zinc-blende GaAs (F-43m), -2% uniaxial strain along [001] | PBE | strain-induced change in total energy: 2.200 meV atom⁻¹ | σ$_{uniaxial}$ (tensile > 0): -1.427 GPa